Calculated properties

When Ir2Co2PbGeO12 [#157] is calculated with r2SCAN meta-GGA (remark: doubtful: the cells may be in different spin or electronic states, so their differences needn't come from the stated change), the energy of mixing from IrCoPbO6 and IrCoGeO6 in the P-31m structure is -8.527 meV/atom.